Simulation summary

With r2SCAN+rVV10, we obtain for the reaction SiH4(g) → SiH3* + H* (dissociative adsorption) at the two atoms of one dimer (bare Ge and bare Ge) on otherwise H-covered Si(001)-2×1 (2.36 nm² cell) a product-state bond length of the newly formed Si–Ge bond of 2.37 angstrom and a product-state bond length of the newly formed H–Ge bond of 1.54 angstrom.